Crystal & Space group & System & Method & Electron band mass [m_0] \\
\hline
AlScCu$_{2}$Se$_{4}$ & I-42m & - & mBJ & 1.16 \\
C$_{6}$H$_{10}$N$_{2}$O$_{4}$ & Ibam & under 2 GPa & r2SCAN+D3(BJ) & 3.54 \\